Formula; System; Theory; Length of the new Si-Si bond in the product [Å]; Length of the new Cl-Si bond in the product [Å]
otherwise H-passivated Si(110) surface; reaction SiCl4(g) → SiCl3* + Cl* (dissociative adsorption) at two bonded surface atoms (bare Si and bare Si), cell cross-section 1.25 nm² parallel to the surface; r²SCAN+rVV10; 2.40; 2.09